Computed values

Q: What does r2SCAN give for HfO4Sn [P21212, orthorhombic]?
A: The lattice thermal conductivity in its best direction at 300 K by the Boltzmann equation in r2SCAN is 15.28 W/(m K).

Q: What does r2SCAN+rVV10 give for the (011) surface of NbON [Pbca]?
A: The surface energy is 1.75 J/m2.

Q: What does r2SCAN give for O7Sc2Ti2 [Cm, monoclinic]?
A: The shear modulus is 62.1 GPa and the Young's modulus is 166 GPa.

Task: estimate the r2SCAN result for the InOTi3 (130) surface [Cmcm, orthorhombic].
Answer: work function 3.85 eV

Q: What does r2SCAN give for delafossite AgRhO2 [R-3m]?
A: The energy above competing phases is 0 meV/atom.

Task: estimate the r2SCAN+rVV10 result for As3Se4 [C2/m].
Answer: net magnetic moment 0.00 μB/atom

Task: estimate the r2SCAN result for CdMg4S5 [I-4m2, tetragonal].
Answer: electronic permittivity by r2SCAN 4.05

Task: estimate the HSE06 result for Pb4SrTe5 [I4/mmm, tetragonal].
Answer: calculated band gap 1.45 eV

Task: estimate the r2SCAN+U result for Fe2O4Sr [P21, monoclinic].
Answer: bulk modulus 62 GPa

Q: What does r2SCAN give for the Co4Fe3Ga (110) surface [Im-3m, cubic]?
A: The surface energy is 2.48 J/m2.

Task: estimate the r2SCAN+rVV10 result for Pb2Se11 [P21, monoclinic].
Answer: formation energy -0.18 eV/atom

Task: estimate the r2SCAN result for Ca8Mg2NiPt [P422].
Answer: formation energy -0.17 eV/atom

Task: estimate the r2SCAN result for B4Sc3Se [P-6m2, hexagonal] (spin-orbit: if heavy).
Answer: phonon-limited resistivity at 300 K along the best direction in r2SCAN, with any correction for spin-orbit coupling 14.22 μΩ cm, ratio of the highest to the lowest resistivity by direction in r2SCAN, with any correction for spin-orbit coupling 2.56, phonon-limited resistivity at 77 K by Ziman's formula in r2SCAN, with any correction for spin-orbit coupling 0.72 μΩ cm, rise of the phonon-limited resistivity with temperature at 300 K in r2SCAN, with any correction for spin-orbit coupling 0.512 % per K, Drude lifetime of the electrons at 300 K in r2SCAN, with any correction for spin-orbit coupling 16.0 fs and plasma energy in r2SCAN, with any correction for spin-orbit coupling 4.14 eV

Task: estimate the r2SCAN result for Al3GaN4 [P-43m, cubic].
Answer: electronic permittivity by r2SCAN 4.53

Task: estimate the r2SCAN, for the best-conducting or the mean polarisation result for Ca2P2Y [P-3m1, trigonal].
Answer: photon energy at which transitions between bands give an ε2 of 1 for the best-conducting or the mean polarisation 1.30 eV and energy of the lowest plasmon for the best-conducting or the mean polarisation 0.72 eV

Task: estimate the Boltzmann equation in r2SCAN result for N2O5Zr4 [I4cm, tetragonal].
Answer: share of the lattice thermal conductivity that is tunnelling between modes at 300 K by the Boltzmann equation in r2SCAN 16.55 %, ratio of the best direction's lattice thermal conductivity to the worst's at 300 K by the Boltzmann equation in r2SCAN 1.07, lattice thermal conductivity in its worst direction at 300 K by the Boltzmann equation in r2SCAN 6.53 W/(m K), mean width of the phonons, as a share of their frequency, at 300 K by the Boltzmann equation in r2SCAN 2.70 %, mean lattice thermal conductivity at 300 K by the Boltzmann equation in r2SCAN 6.68 W/(m K) and mean lattice thermal conductivity in r2SCAN at 300 K in grains of 20 nm 2.7 W/(m K)

Q: What does r2SCAN+rVV10 give for the AgBCdS3 (010) surface [Cc, monoclinic]?
A: The surface energy is 0.52 J/m2.

Q: What does Boltzmann transport with scattering in proportion to the density of states (r2SCAN's bands fitted to HSE06's, with spin-orbit coupling) give for As2Pd5Se8 [C2/c, monoclinic] (temperature: 600, bands: hse06, doping: 19)?
A: The Seebeck coefficient with 10¹⁹ electrons per cm³ at 600 K, with scattering in proportion to the density of states is -389 μV/K and the Seebeck coefficient with 10¹⁹ holes per cm³ at 600 K, with scattering in proportion to the density of states is 486 μV/K.

Task: estimate the r2SCAN result for the (111) surface of Li2CdAl [F-43m].
Answer: surface energy 0.70 J/m2

Q: What does HSE06 give for Cs2PbSi [I41/a, tetragonal]?
A: The calculated least direct gap is 1.28 eV, the calculated band gap with spin-orbit coupling is 1.13 eV, the density is 4.78 g/cm³ and the energy above competing phases is 15 meV/atom.

Task: estimate the HSE06 result for GeHf3O16Zr4 [P-42m, tetragonal].
Answer: net magnetic moment 0.00 μB/atom

Q: What does DD-RSH-CAM with spin-orbit coupling give for AsGa3S3 [Pmn21, orthorhombic]?
A: The calculated band gap is 2.36 eV.

Task: estimate the r2SCAN+rVV10 result for Bi(IO3)(SO4) [P21/c].
Answer: shear modulus 35 GPa and Young's modulus 88 GPa

Q: What does Boltzmann equation in PET-MAD, on a structure that the potential relaxed and DFT didn't give for beryllium aluminum oxide [Fd-3m, cubic] (temperature: 300)?
A: The share of the lattice thermal conductivity that is tunnelling between modes at 300 K by the Boltzmann equation in a learned potential is 2.61 %, the share of the heat-carrying phonons' scattering that is by four-phonon collisions at 300 K by the Boltzmann equation in a learned potential is 2.9 %, the free path beyond which half of the heat is carried at 300 K by the Boltzmann equation in a learned potential is 59.3 nm, the lattice thermal conductivity along a at 300 K by the Boltzmann equation in a learned potential is 41.67 W/(m K), the lattice thermal conductivity along b at 300 K by the Boltzmann equation in a learned potential is 41.67 W/(m K) and the lattice thermal conductivity along c at 300 K by the Boltzmann equation in a learned potential is 41.67 W/(m K).
Experimentally, BeAl2O4 (olivine, Pnma) has a thermal conductivity of 0.23 W/(cm K) (single crystal).